Computed values

HexSH adsorbed on bare θ-TaN(0001), ending in Ta (molecularly adsorbed at 1.12 per nm²) was studied in r2SCAN+rVV10 (remark: the surface is metastable, as it has a lower form; at best metastable, as a reacted form is lower in r2SCAN+rVV10), where its shortest interfacial S-Ta bond, adsorbate S to substrate Ta equals 2.45 Å, its maximum change in S–H bond length upon adsorption equals 0.035 Å and its maximum change in S–C bond length upon adsorption equals 0.032 Å.